DFT results

polar orthorhombic (Pca21) Hf0.5Zr0.5O2, (111) film at -2% biaxial strain, one quasi-random Hf16Zr16O64 cell; DFT (PBEsol) (remark: not checked against measurements); mean static dielectric constant at fixed strain: 23.0; clamped out-of-plane dielectric constant of the film (static): 24.4; average high-frequency dielectric constant ε∞: 5.34; low-frequency dielectric constant along [100], the long axis, at constant strain: 20.1; εb at fixed strain (static): 25.0; low-frequency dielectric constant along [001], the polar axis, at constant strain: 23.8
InN in P63mc, S on N's site at the I2 stacking fault on (0001), charge +1; HSE06 on r2SCAN geometries (remark: not checked against measurements); dopant segregation energy at the site closest to the fault plane, taken from the side of the polar fault with the lower dopant energy, negative values meaning segregation is favored: -0.027 eV; dopant segregation energy at the most favorable site near the fault, taken from the side of the polar fault with the lower dopant energy, negative values meaning segregation is favored: -0.041 eV
P21/c monoclinic phase of Hf0.5Zr0.5O2 with Eu dopants at 18.8% of cation sites and charge-neutralizing O vacancies at 4.69% of sites, no applied stress, one SQS realization with cell contents Hf13Zr13Eu6O61; r2SCAN+rVV10 (remark: not checked against measurements); Hill bulk modulus, BH: 180 GPa; polycrystalline shear modulus in the Hill approximation: 82 GPa
Sb-doped 4H-SiC (P6₃mc, 1.0×10²¹ cm⁻³, 2.08% of Si sites substituted), periodic neutral impurity centers of 3m symmetry, hexagonal site with a first shell of 4 C, pristine r2SCAN lattice vectors, non-SOC calculation; TASK on r2SCAN geometries (remark: not checked against measurements; another form is close in energy, and other methods may prefer it); penetration of the Fermi level into the rigid conduction band of the undoped host filled with as many electrons: 0.380 eV; rigid-band DOS at EF of the host at the same n-type carrier concentration: 6.1e+21 per eV per cm³
cubic AlSc in No. 221, H trapped at a vacancy of Al; r2SCAN+rVV10 on rescaled r2SCAN geometries (remark: not checked against measurements); log₁₀(N_vac/N_host) for a trapped H fraction of 0.5 at T = 100 °C: -9.5; log₁₀(N_vac/N_host) for a trapped H fraction of 0.5 at T = 400 °C: -5.5; log₁₀(N_vac/N_host) for a trapped H fraction of 0.5 at T = 800 °C: -3.6
Ru(0001) (clean surface), reaction Hf(NMe2)4 → C8H23HfN4* + H* (by C-H scission; Hf(NMe2)4 = tetrakis(dimethylamido)hafnium) at a full inhibitor layer of trichloro(propyl)silane (bound by Si(nPr)Cl3 → SiC3H7Cl* + 2 Cl*; 1.3 per nm²), less one molecule per cell,, 1.57 nm² periodic slab, gas held at 10 Pa; transition-state theory on r2SCAN+rVV10 (remark: not checked against measurements; the inhibitors move aside, over an unknown barrier; with estimated vibrations); log10 of the net rate per site in s⁻¹ at 150 °C, ignoring competing reactions: 4.1; log10 of the net rate per site in s⁻¹ at 250 °C, ignoring competing reactions: 4.1; log10 of the net rate per site in s⁻¹ at 350 °C, ignoring competing reactions: 4.0
single rhenium adatom on suspended monolayer WSe2 (1H polytype) without defects, relaxed adsorption geometry; r2SCAN+rVV10; Re Bader charge: 0.35 e; Re magnetic moment (Hirshfeld): 2.10 μB; total magnetic moment: 3 μB; nearest-neighbour Re–Se distance: 2.32 Å; nearest-neighbour Re–W distance: 2.57 Å
substitutional Ti_Hf in a Mo(110)/m-HfO2(010)/Mo(110) stack with 5.6 excess O atoms per nm², interface 1, m-HfO2 side, 3.2 Å from the electrode's surface plane, site bonded to 7 O, 9.4×10¹³ /cm²; hybrid DFT (HSE06) (remark: one site in one model; only its sign was checked against measurements); change in electron barrier height, ΔΦB,n (positive = higher EWF): 0.04 eV
SiO on Si-terminated Mo5Si3(110); rev-vdW-DF2 (remark: this method missed its lab check on binding energies); free energy of adsorption with harmonic vibrational contributions at 200 °C and 10 Pa: -1.07 eV; free energy of adsorption with harmonic vibrational contributions at 300 °C and 10 Pa: -0.82 eV; free energy of adsorption with harmonic vibrational contributions at 400 °C and 10 Pa: -0.57 eV
zinc blende aluminium phosphide, substitutional Sb on the Al site (Sb_Al), uncharged defects, concentration 1×10^20 cm^-3; PBEsol (partly with r2SCAN force constants) + T-matrix and Boltzmann transport (remark: the same calculation in r2SCAN missed its lab check; from a small supercell, whose images affect the defect strongly; the force constants are rough); relative reduction in κph (300 K): 68 %; additional thermal resistivity at room temperature: 26 m K/kW
β-Ga2O3 in C2/m, Pt on Ga's site, octahedral Ga site, charge +1, no free-carrier scattering, 1e20 defects/cm³, averaged over directions; PBEsol (partly with r2SCAN force constants) + T-matrix and Boltzmann transport (remark: the same calculation in r2SCAN missed its lab check on dopants that give free carriers; the defect's scattering is probably a little low); lattice thermal conductivity (LTC) at T = 200 K: 23.7 W/(m·K); lattice thermal conductivity (LTC) at T = 400 K: 11.2 W/(m·K); lattice thermal conductivity (LTC) at T = 600 K: 7.44 W/(m·K)
gas-phase dissociation SiMe2(OEt) → SiMe2 + OEt; CCSD(T)//ωB97X-D3(BJ) (remark: not checked against measurements; a structure keeps a stray imaginary mode); energy required to break the bond at T = 0 K: 3.77 eV
HCl-induced splitting of the Si–N bond in a water-solvated silicon nitride cluster (Si(NH2)2(OH)-NHSiH3), 3 additional explicit water molecules, 1 M preassociated etchant, associative pathway; LC-ωPBE-D3(BJ)/SMD//B3LYP-D4 (remark: this method missed its lab check; probably overstates the barrier, as another protonated group would leave first; ωB97M-V's Si-N barriers are far below those from measured etch rates); maximum Gibbs energy rise from the reactants or any minimum to a later transition state at 25 °C: 103.9 kJ/mol; common logarithm of the transition-state theory (TST) rate per bond per second with 1 molar pre-associated etchant at 25 °C: -5.4
CH2NH2* dissociation into CH2* and NH2* on the Al/Rh-terminated RhAl(110) surface; rev-vdW-DF2 (remark: this method missed its lab check); barrier height from the adsorbed reactant to the transition state: 1.20 eV
clean (100) surface of TiN, reaction [CH3O]* + Hf(NMe2)4 → NMe2* + [CH3O]Hf(NMe2)3 (Hf(NMe2)4 = tetrakis(dimethylamido)hafnium) at a full inhibitor layer of trimethoxy(propyl)silane (bound by Si(nPr)(OMe)3 → SiC5H13O2* + CH3O*; 1.7 per nm²), less one molecule per cell,, 1.78 nm² of surface per supercell; rev-vdW-DF2//r2SCAN+rVV10 (remark: not checked against measurements); net reaction energy with reactants and products at infinite separation: -0.05 eV
a-In–Ga–Zn–O with cation ratio In:Ga:Zn = 1:1:2, O atom (bonded to 2 In and 2 Zn; 2.57 Å from the defect) at an O vacancy (charge 0; the missing O was bonded to 1 In and 3 Zn; nearest metals In at 1.6 Å, Zn at 1.8 Å, Zn at 2.3 Å, Zn at 2.4 Å and Ga at 3.6 Å); HSE06 on r2SCAN geometries (remark: such values missed their lab check; a learned potential made the glass); oxygen-17 quadrupolar coupling C_Q: 3.01 MHz